Calculated properties

am-Ga2O3, O vacancy (charge +1; the missing O was bonded to 3 Ga; nearest metals Ga at 1.9 Å, Ga at 2.0 Å, Ga at 2.2 Å, Ga at 3.1 Å and Ga at 3.3 Å) by r2SCAN (remark: not checked against measurements; a learned potential made the glass; this form is never the stable one in HSE06) => standard deviation of the whole ESR pattern from In, Ga and H hyperfine splittings 107.5 mT, standard deviation of the whole ESR pattern from In, Ga and H hyperfine splittings (without the nucleus that adds most) 8.0 mT, participation ratio of the spin (as a share of a cell of about 180 atoms) 0.028
gas-phase dissociation GeF4(NHMe2) → GeF3(NHMe2) + F by PBE0-D3(BJ)//ωB97X-D3(BJ) (remark: not checked against measurements) => bond dissociation energy at 0 K 5.11 eV